| formula | symmetry | case | theory | remark | result |
|---|---|---|---|---|---|
| monoclinic InGaAl₄N₆ | Cm, #8 | biaxially strained by -1.6% in the (100) plane | GGA-PBEsol | - | energy relative to the unstrained structure 6.386 meV per atom; mean in-plane stress (negative in compression) -5.583 GPa |
| GaB2P3 | Cmc21 | +2.4% biaxial strain in the (100) plane, other dimensions held | CHGNet 0.3.0 (machine-learned potential) | - | energy relative to the unstrained structure 10.97 meV per atom; mean in-plane stress (negative in compression) 4.906 GPa |
| WMo3 | Pmma | +2.4% uniaxial strain along [001] | EAM (force field) | - | energy relative to the unstrained structure 9.299 meV per atom; axial stress under uniaxial loading (tensile positive) 7.922 GPa |
| Ba2TiSnO6 | Fm-3m | +0.8% biaxial strain in the (001) plane | GGA-PBE | - | energy relative to the unstrained structure 1.596 meV per atom; mean in-plane stress (negative in compression) 2.213 GPa |
| CdZnW2O8 | P2 | +1.6% biaxial strain in the (100) plane, other dimensions held | GGA-PBE | - | energy relative to the unstrained structure 4.920 meV per atom; mean in-plane stress (negative in compression) 3.799 GPa |
| trigonal Ag₅HgSbO₆ | P3̄1c, #163 | biaxially strained by -3.6% in the (112̄0) plane | GGA-PBE | - | energy relative to the unstrained structure 15.70 meV per atom; mean in-plane stress (negative in compression) -4.376 GPa |
| RuPdNi2Ge4 | Pm | -1.5% biaxial strain in the (001) plane | PET-OMat-S (machine-learned potential) | - | energy relative to the unstrained structure 4.144 meV per atom; mean in-plane stress (negative in compression) -3.037 GPa |
| monoclinic ordered Sn₀.₂₅Ge₀.₇₅ | Cm, #8 | +3% shear deformation between [001] and [100] | SevenNet-l3i5 (machine-learned potential) | - | energy relative to the unstrained structure 1.390 meV per atom; tangential stress 0.555 GPa |
| tetragonal ordered Sn₀.₅Si₀.₅C | P4̄m2, #115 | biaxially strained by +1.5% in the (110) plane | MACE-MPA-0 (machine-learned potential) | - | energy relative to the unstrained structure 4.395 meV per atom; mean in-plane stress (negative in compression) 3.490 GPa |
| monoclinic PdNi₃Si₄ | Pm, #6 | uniaxial [001] strain of +2% | GGA-PBEsol | - | energy relative to the unstrained structure 1.898 meV per atom; axial stress under uniaxial loading (tensile positive) 1.835 GPa |
| tetragonal NbNi₉Al₂ | P4/mmm, #123 | uniaxial [100] strain of +1.5% | PET-MAD-S 1.6 (machine-learned potential) | - | energy relative to the unstrained structure 1.542 meV per atom; axial stress under uniaxial loading (tensile positive) 2.914 GPa |
| monoclinic ordered Ga₀.₅In₀.₅As₀.₂₅Sb₀.₇₅ | Pm, #6 | biaxially strained by -3% in the (100) plane | r²SCAN | - | energy relative to the unstrained structure 20.55 meV per atom; mean in-plane stress (negative in compression) -3.732 GPa |
| tetragonal ordered Sc₀.₅In₀.₅N | P4/mmm, #123 | uniaxial [110] strain of +0.5% | PET-MAD-S 1.6 (machine-learned potential) | - | energy relative to the unstrained structure 0.232 meV per atom; axial stress under uniaxial loading (tensile positive) 1.266 GPa |
| Si4C3Ge | Amm2 | +1% uniaxial strain along [001] | PET-OMat-S (machine-learned potential) | - | energy relative to the unstrained structure 0.893 meV per atom; axial stress under uniaxial loading (tensile positive) 2.188 GPa |
| trigonal ordered Ge₀.₅Sn₀.₅S₁.₅Se₀.₅ | P3m1, #156 | biaxially strained by -3% in the (0001) plane | PET-MAD-S 1.6+D3(BJ) (machine-learned potential) | - | energy relative to the unstrained structure 21.79 meV per atom; mean in-plane stress (negative in compression) -5.500 GPa |
| monoclinic GeSi₅ | C2/m, #12 | (100) in-plane biaxial strain of +3.6%, no out-of-plane cell relaxation | PET-OMat-S (machine-learned potential) | - | energy relative to the unstrained structure 30.36 meV per atom; mean in-plane stress (negative in compression) 6.100 GPa |
| orthorhombic ordered Zr₀.₅Ti₀.₅O₂ | Cmmm, #65 | +0.75% shear deformation between [100] and [001] | CHGNet 0.3.0 (machine-learned potential) | - | energy relative to the unstrained structure 0.208 meV per atom; tangential stress 0.749 GPa |
| orthorhombic ScAlNb₂O₈ | C222, #21 | biaxially strained by +1.2% in the (010) plane | GGA-PBEsol | - | energy relative to the unstrained structure 3.293 meV per atom; mean in-plane stress (negative in compression) 3.738 GPa |
| orthorhombic VReIrPt | Pmm2, #25 | biaxially strained by -1.5% in the (001) plane | PET-MAD-S 1.6 (machine-learned potential) | - | energy relative to the unstrained structure 10.85 meV per atom; mean in-plane stress (negative in compression) -8.566 GPa |
| gamma-TiH | P4₂/mmc, #131 | biaxially strained by -2.4% in the (001) plane | GGA-PBEsol | doubtful | energy relative to the unstrained structure 7.502 meV per atom |
| tetragonal ordered CdS₀.₅Se₀.₅ | P4̄m2, #115 | biaxially strained by +4.5% in the (001) plane | PET-OMat-S (machine-learned potential) | - | energy relative to the unstrained structure 14.92 meV per atom; mean in-plane stress (negative in compression) 1.872 GPa |
| monoclinic ordered Mg₀.₅Zn₀.₅Bi₂O₆ | Pm, #6 | (001) in-plane biaxial strain of +1.6%, no out-of-plane cell relaxation | PET-OMat-S+D3(BJ) (machine-learned potential) | - | energy relative to the unstrained structure 4.919 meV per atom; mean in-plane stress (negative in compression) 3.417 GPa |
| monoclinic Ti₄MoAl₃ | Cm, #8 | biaxially strained by -1% in the (100) plane | EAM (force field) | doubtful | energy relative to the unstrained structure 2.396 meV per atom; mean in-plane stress (negative in compression) -1.077 GPa |
| monoclinic TiRu₃O₈ | C2/m, #12 | uniaxial [001] strain of -2% | MACE-MPA-0 (machine-learned potential) | - | energy relative to the unstrained structure 1.284 meV per atom; axial stress under uniaxial loading (tensile positive) -1.842 GPa |